molybdenum diselenide, nanosheet, bilayer, 180° twist, Se on top of Se; PET-OMAD-S+D3(BJ) (machine-learned potential); binding energy per unit area between the two layers 0.577 J m⁻²
molybdenum disulphide, nanosheet, 180°-twisted bilayer with S in the hollow position; MS2; theoretical bandgap energy 1.3 eV
Al$_4$Sr (I4/mmm); PET-OMAD-S (machine-learned potential); heat of formation -0.2 eV per atom
In2Ga2P2BiSb (P3m1), 1 + 1 superlattice; PW91; density of states within about 0.4 eV of the Fermi energy 0.243 states/eV per atom
beta-SrSi2 (I41/amd); r2SCAN meta-GGA; theoretical bandgap energy 0.0 eV [measured: SrSi2 (SrSi2 type, P4332): band gap = 0.04 eV (thermal gap from carrier density at 180-300 K, Hall carrier density)]
Ti$_2$Te$_2$P, nanosheet, bilayer, 180° twist, Te on top of Te; LDA (VWN); density of states within about 0.2 eV of the Fermi energy 0.477 states/eV per atom
ordered CsNaTe$_{0.5}$S$_{0.5}$ (P4mm), 1/1 superlattice; PET-MAD-S 1.6 (machine-learned potential); bulk modulus B 18 GPa
ordered GaAs$_{0.5}$P$_{0.5}$ (P$\bar{4}$m2), 2/2 superlattice; DFT (PBE); θ$_D$ from the mean sound velocity 370.1 K